Computed values

oxygen-vacancy–nitrogen complex near the interface of an amorphous Al2O3 film on amorphous InGaZn4O7, 6.4 Å into the amorphous InGaZn4O7 from interface 1 by r²SCAN (remark: one site in one model; includes a wider rearrangement of the stack; not checked against measurements) → E_bind of N (isolated-atom reference, positive = stable against loss of the atom), same charge +1 with and without the atom 3.47 eV
oxygen-vacancy–nitrogen complex near the interface of an amorphous HfO2 film on amorphous InGaZn4O7, 6.7 Å into the amorphous InGaZn4O7 from interface 1 by HISS (remark: one site in one model; includes a wider rearrangement of the stack; not checked against measurements) → E_bind of N (isolated-atom reference, positive = stable against loss of the atom), same charge +1 with and without the atom 3.84 eV
an O vacancy with added N near the interface of amorphous Al2O3 on bixbyite In2O3(001), 5.2 Å into the amorphous Al2O3 from interface 1 by HSE06 (remark: one site in one model; a nearby site is lower; a lower state of another sort isn't counted; a lower structure may be missing; the passivant doesn't stay bonded at the defect; includes a wider rearrangement of the stack; not checked against measurements) → binding energy relative to an isolated N atom (positive when bound) with the Fermi level at the valence band maximum of bixbyite In2O3 8.85 eV, Eb vs. free N atom (EF = Ev + Eg/2 in bixbyite In2O3, > 0 if bound) 6.24 eV
oxygen-vacancy–nitrogen complex near the interface of an amorphous SiO2 film on amorphous InGaZnO4, 6.4 Å into the amorphous InGaZnO4 from interface 1 by r²SCAN (remark: one site in one model; a nearby site is lower; a lower state of another sort isn't counted; a lower structure may be missing; not checked against measurements) → E_bind of N (isolated-atom reference, positive = stable against loss of the atom), same charge +2 with and without the atom 3.16 eV, detachment energy of nitrogen as a free atom when the Fermi level lies at the conduction band edge of amorphous InGaZnO4 4.27 eV
an O vacancy with added N near the interface of amorphous Al2O3 on amorphous InGaZnO4, 0.7 Å into the amorphous InGaZnO4 from interface 2 by HSE06 (remark: one site in one model; a lower structure may be missing; includes a wider rearrangement of the stack; an unsure charge correction; not checked against measurements) → E_bind of N (isolated-atom reference, positive = stable against loss of the atom), same charge +2 with and without the atom 1.74 eV, detachment energy of nitrogen as a free atom when the Fermi level lies at the valence band edge of amorphous InGaZnO4 3.36 eV
oxygen-vacancy–nitrogen complex near the interface of an amorphous Al2O3 film on amorphous In3GaZn2O8, 0.4 Å into the amorphous Al2O3 from interface 1 by HSE06 (remark: one site in one model; not checked against measurements) → E_bind of N (isolated-atom reference, positive = stable against loss of the atom), same charge +1 with and without the atom 4.38 eV, E_bind of N (isolated-atom reference, positive = stable against loss of the atom), same charge 0 with and without the atom 5.52 eV
O vacancy with added N near the interface of monoclinic HfO2(001) on amorphous SiO2, 0.2 Å into the monoclinic HfO2 from interface 1 by r²SCAN (remark: one site in one model; not checked against measurements) → E_bind of N (isolated-atom reference, positive = stable against loss of the atom), same charge 0 with and without the atom 5.60 eV, E_bind of N (isolated-atom reference, positive = stable against loss of the atom), same charge -1 with and without the atom 8.63 eV, binding energy (positive if bound) relative to a free N atom (Fermi level at the CBM of monoclinic HfO2) 8.63 eV
oxygen-vacancy–nitrogen complex near the interface of an amorphous Al2O3 film on amorphous InGa3Zn2O8, 1.1 Å into the amorphous InGa3Zn2O8 from interface 1 by HISS (remark: one site in one model; a lower structure may be missing; includes a wider rearrangement of the stack; an unsure charge correction; its depth differs with its charge; not checked against measurements) → detachment energy of nitrogen as a free atom when the Fermi level lies at the valence band edge of amorphous InGa3Zn2O8 6.80 eV, binding energy of N relative to a free N atom (positive if bound), Fermi level at midgap of amorphous InGa3Zn2O8 2.98 eV